DFT results

At the PBE0-D3(BJ) on r²SCAN+rVV10 geometries level, the reaction Si-O + HBr → Si-Br + H-O of one molecule with one Si-O bond in Si28B6P4O75 model of BPSG with three B and two P for every 14 Si (single 1.62 Å bond picked for low TS energy, attacked Si 4-fold coordinated by O, leaving O 2-fold coordinated by Si, bond angle at that O 137°) (remark: the same calculation in r2SCAN+rVV10 missed its lab check on reaction energies; the glass is a bond-switching model) shows a ΔE_rxn (vs. free molecule + empty glass, negative = favourable) of 0.66 eV.
According to HSE06, substitutional N on the O site next to substitutional Zr on the Hf site (NO–ZrHf) in monoclinic hafnium oxide (charge 0, spin 1/2, on the O site with 3 Hf at a mean 2.08 Å, about C1 symmetry, nucleus: Zr with 6 O at 2.04 to 2.25 Å and 1 N at 2.19 Å, part of the defect, 2.19 Å from the atom with the most spin) (remark: this charge is never the stable one; the isotropic part is numerically unsure by about 3 MHz; the isotropic part lacks core polarization) has an isotropic hyperfine parameter a for zirconium-91 of 10.0 MHz.
At the DD-r²SCAN level, a substitutional Cd dopant (CdSi) in c-silicon (net magnetization 3 μB (q = +1), 2 μB (q = 0)) (remark: the spin is unsure; from an extrapolated curve; such barriers missed their lab check, and real ones can be far lower) shows a classical electron capture barrier at charge +1 from the configuration coordinate diagram of 1.25 eV and a classical thermal barrier for hole capture from the 1D configuration-coordinate model, starting charge state 0 of 0.01 eV.
According to r²SCAN, an O atom (neighbours Ga at 1.85 Å (which has 4 O), Ga at 1.92 Å (4 O), Ga at 2.00 Å (4 O); 2.51 Å from the defect) at interstitial H (charge -1; as H on metal; nearest metals Zn at 1.7 Å, Ga at 1.8 Å, Ga at 2.7 Å, Zn at 2.8 Å and Zn at 3.0 Å) in amorphous Ga-Zn oxide (Ga:Zn = 1:2) (remark: not checked against measurements; a learned potential made the glass; usually not the lowest form at this charge; includes a lasting rearrangement of the glass; without the cell's charged background, about 0.2 eV higher per unit of positive charge; with the core hole its sign may differ) has an O 1s XPS binding energy shift (initial-state approximation) referenced to the mean of all O sites in the defect-free film of 0.53 eV and a defect-induced initial-state shift in the O 1s binding energy of the same atom of -0.27 eV.
According to r²SCAN with HSE06 band edges, substitutional N on the O site (NO) in zeta-niobium pentoxide (Wyckoff position 8f, coordinated by 2 Nb at 1.94 Å on average) (remark: this method missed its lab check on levels) has a zero-phonon line (ZPL) for electron capture at q = 0 of 2.26 eV, a structural relaxation energy after a defect of charge 0 captures an electron of 0.91 eV, an avg. phonon energy (e⁻ capture at q = 0) of 65 meV, a lower-bound estimate of the Huang–Rhys parameter S for electron trapping in charge state 0 of 14.0, a classical electron capture barrier for charge state 0 of 0.50 eV and a luminescence band width at 300 K for capture of an electron by the defect with charge 0 of 0.62 eV.
According to RPBE//rev-vdW-DF2, SiCl4 on amidinate-precovered (1.3 iPr-amd nm⁻²) Si-terminated CoSi2(111) (1.49 nm² cell, iPr-amd: N,N'-diisopropylacetamidinate) (remark: the same calculation in rev-vdW-DF2 missed its lab check on clean surfaces; the clean surface's cell may differ in width) has a ΔE_ads relative to the clean surface (positive = weaker adsorption) of 0.05 eV.
At the ωB97X-D3(BJ) level, the gas-phase ligand exchange Pt(CH3)3Cp + AlCl3 → Pt(CH3)2CpCl + Al(CH3)Cl2 shows a length of the reacting Pt–C bond in the first reactant of 2.05 Å, a Mayer bond order of the reacting Pt-C bond in the first reactant of 0.94, a Hirshfeld partial charge on the Pt atom of the first reactant of 0.49 e, a bond distance d(Al–Cl) (reactant 2, reacting bond) of 2.07 Å, a Mayer bond order in reactant 2 of the Al–Cl bond involved in the reaction of 1.27 and a Hirshfeld partial charge on the Al atom of the second reactant of 0.54 e.
At the RPBE on r²SCAN geometries level, Na solute in orthorhombic rhodium silicide [Pnma] (element-rich limits at μ_i = μ_i(pure element) or where a vacancy formation energy reaches zero, other compounds neglected) (remark: the same calculation in r2SCAN missed its lab check; this route is in doubt) shows an equilibrium E_a for Si-vacancy-assisted diffusion from the ground-state site, Rh-rich of 1.83 eV and an activation energy for Si-vacancy-mediated diffusion at equilibrium under Si-rich conditions, referenced to the most stable site of 4.66 eV.
At the r²SCAN + one-dimensional multiphonon theory with HSE06 coupling level, As on Si's site next to Zr on Si's site in α-quartz SiO2 [P3221] (net spin 0 μB at charge +1 and 1 μB at charge 0) (remark: one charge is never the lowest (negative U); one vibration describes it poorly; such values missed their lab check badly, and real capture can be far faster) shows a direct MPE hole capture cross section at 300 K (initial charge 0) of 1.9e-16 cm².
According to r²SCAN, substitutional Rh on the Sn site (RhSn) in rutile tin dioxide (net magnetization 1 μB (q = 0), 0 μB (q = -1)) has a total mass-weighted distortion ΔQ (0/-1) of 0.96 amu^½ Å and a largest atom displacement on changing charge state, 0/-1 of 0.06 Å.
At the r²SCAN-D4/SMD//B3LYP-D4 level, aqueous-phase scission of the germanium–selenium bond in GeH2(OH)-SeGeH3 (a molecular model for GeSe) by HF (associative attack at 1 molar etchant, with 3 more water molecules included explicitly) (remark: this method missed its lab check) shows a free energy of activation ΔG_act (25 °C, max. rise from reactants or any prior minimum) of 60.5 kJ/mol and a log₁₀(k_TST/s⁻¹) per bond (25 °C, [etchant] = 1 M) of 2.2.
According to r²SCAN ΔSCF, Mg on Al's site next to Zr on Al's site in wurtzite AlN [P63mc] (charge 0, atom: N with 2 Al at 1.86 Å, 1 Zr at 1.99 Å and 1 Mg at 2.07 Å, 2.0 Å from the defect) (remark: such values missed their lab check) has a N 1s binding energy shift with respect to the pristine bulk of -0.40 eV, a N 1s initial-state CLS vs. defect-free bulk of -0.12 eV and a final-state relaxation contribution to the N 1s BE shift from the perfect-lattice value of -0.28 eV.
According to PBE0-D3(BJ) on r²SCAN+rVV10 geometries, the reaction Si-N + HBr → Si-Br + H-N of one molecule with one Si-N bond in Si4O5N2 in the amorphous state (reaction at one 1.75 Å bond selected for a low product state, where the attacked Si has 2 O and 2 N ligands and the departing N binds 3 Si at 88° and 137° to that bond) (remark: a learned potential made the glass) has a computed electronic gap of the cell at k = 0 before the gas molecule enters of 6.73 eV, a computed HOMO–LUMO gap of the reactant-complex cell at Γ of 6.69 eV, a computed HOMO–LUMO gap of the transition-state cell at Γ of 5.49 eV and a computed Γ-point electronic gap of the cell in the reaction's final state of 6.76 eV.
At the r²SCAN+rVV10 level, O3/4H-SiC(11-20) (bare) (adsorbed as the whole molecule, 0.93 per square nanometre) (remark: this method missed its lab check; at best metastable, as a reacted form is lower in r2SCAN+rVV10) shows an E_ad (negative values indicate attraction to the surface) of -4.51 eV.
According to r²SCAN+rVV10, NF3 adsorbed on W(110), with half a layer of O in threefold hollows (2×1) (coverage 0.88 per nm², intact) (remark: at best metastable, as a reacted form is lower in r2SCAN+rVV10) has an adsorbate charge state from Bader charge analysis (net charge, electron gain negative) of -0.02 e and a ΔΦ_ads of -0.17 eV.
According to PBEsol at r²SCAN's lattice, substitutional C on the Al site next to an Al vacancy defect (CAl–VAl) in corundum (alumina) (charge +2, C1 but nearly C3 symmetry, local vibrational mode: the 2nd highest of 3) (remark: its lab check passed, but had no case like this; the ground state's spin is unsure) has a wave number within the harmonic approximation of 1463 cm-1.
At the r²SCAN level, the N-terminated rock-salt TaN(111) / fcc Cu(111) junction (listed from the bottom up, matched at 9:13 surface cells, strained by up to 1.2%, each crystal's close-packed rows turned from the last one's by 14°) (remark: an idealized interface; a layer is distorted or partly rebuilt) shows an interlayer spacing (between the lower TaN and the upper Cu) of 2.84 Å, a shortest N-Cu nearest-neighbor distance across the Cu-on-TaN interface of 3.02 Å and a shortest Ta-Cu nearest-neighbor distance across the Cu-on-TaN interface of 2.53 Å.
At the r²SCAN+rVV10 level, the reaction B-N + HCl → B-Cl + H-N of one molecule with one B-N bond in amorphous BN with sp² bonding (one typical bond, r = 1.44 Å, θ(B–N–B) = 110°/119° to it, nearest neighbors of attacked B: 3 N, of leaving N: 3 B) (remark: this method missed its lab check on reaction energies; the glass is a bond-switching model) shows a ΔE_rxn (vs. free molecule + empty glass, negative = favourable) of 1.13 eV.
At the ωB97M-V//r²SCAN+rVV10 level, the reaction Zr* + 4 CH3COOH(g) → Zr vacancy holding 4 H + Zr(CH3COO)4(g) at a top Zr atom (originally bonded to 6 O) on bare m-ZrO2(-111) surface (A = 1.33 nm² per surface cell) (remark: r2SCAN+rVV10 missed its lab check on which materials etch) shows an overall reaction energy, normalised to the number of atoms removed of -1.95 eV.
According to r²SCAN+rVV10 on rev-vdW-DF2 geometries, an ordered monolayer of the phosphonic acid C6H7O3P (R-PO(OH)2 → RPO3* + H2, R = phenyl) on bare NiAl(110) (4.33 molecules per nm², 2 per cell) (remark: not checked against measurements) has a reaction energy per molecule relative to the uncoated surface and gas-phase molecules (negative = favorable) of -2.61 eV and a work function of the unfunctionalized surface of 4.86 eV.
According to PBEsol ΔSCF on r²SCAN+rVV10 geometries, a C atom (in C7H11HfN; bonded to 3 H and N; one of 2 alike) of the adsorbed product of the step O-H* + O-Hf(C5H5)(NMe2)2* → (O)2Hf(C5H5)(NMe2)* + HNMe2 (earlier: HfCp(NMe2)3 binds at O-H and loses NMe2 as HNMe2) on hydroxylated hexagonal La2O3(0001), with 10.0 OH per nm² (coverage 0.83 per nm²) (remark: its lab check passed, but had no case like this; one of several forms of this termination; the surface is metastable, as it has a lower form; the product may have lower forms; a little less sure, as it converged slowly) has a C 1s core-level binding energy (CLBE, from the surface's pre-adsorption vacuum level, aligned to one measured peak) of 289.74 eV.
According to DD-PBE0 on HSE06 geometries, Be on Ga's site next to Ca on Ga's site in wurtzite GaN [P63mc] (charge -1, spin 1/2, about C1 symmetry, nucleus: Ga with 4 N at 1.91 to 1.98 Å, 1.98 Å from the atom with the most spin) has a ⁶⁹Ga quadrupole coupling constant of 15.5 MHz and a local spin population from Voronoi analysis of -0.004 electrons.
According to HSE06, Al on Si's site next to interstitial H in ZrSiO4 [I41/amd] (charge +1, spin 1/2, about C1 symmetry, nucleus: Al with 4 O at 1.68 to 1.81 Å, part of the defect, 1.81 Å from the atom with the most spin) has a ²⁷Al C_Q of -18.9 MHz, an electric field gradient asymmetry parameter of 0.60, a local spin population from Voronoi analysis of -0.003 electrons, a s-projected spin magnetization within the atom's PAW sphere of -0.002 electrons, a p-projected spin magnetization within the atom's PAW sphere of -0.005 electrons and a d contribution to the site's PAW-sphere spin magnetisation of 0.001 electrons.
At the harmonic transition-state theory on r²SCAN+rVV10//rev-vdW-DF2 level, the reaction MoBr4* + SiCl3* → MoBr3* + SiBrCl3* on Si-terminated Mo5Si3(110) (remark: the same calculation in rev-vdW-DF2 missed its lab check on barriers; the path's real top is probably higher; only an estimate, as no saddle converged) shows a lg(k_f/s⁻¹) at 200 °C, site-normalised, unit coverages of 1.6, a lg(k_f/s⁻¹) at 300 °C, site-normalised, unit coverages of 3.5, a lg(k_f/s⁻¹) at 400 °C, site-normalised, unit coverages of 4.9 and a log10 k_b (s⁻¹ per site, unit coverages) at 300 °C of -1.2.